formula  system  method  remark  IR intensity per cell with the field normal to the surface [km/mol]
clean Si(001)-2×1  band of the symmetric Si-Cl stretch of Cl bonded to Si (one mode per cell) at the reacting site after the step SiH2Cl2(g) → SiHCl2* + H* (at the two atoms of one dimer (bare Ge and bare Ge)), 2.4 nm² cell  PBEsol  not checked against measurements; the product may have lower forms  40
amorphous SiO2 with 4.1 OH per nm²  band of the antisymmetric C-H stretch of CH3 bonded to O (4 modes per cell) at the reacting site after the step O-H* + SiPh(OMe)3 → O-SiPh(OMe)2* + MeOH, 1.5 nm² cell  r2SCAN+rVV10  not checked against measurements; one small patch, and a learned potential made the glass; the product may have lower forms  28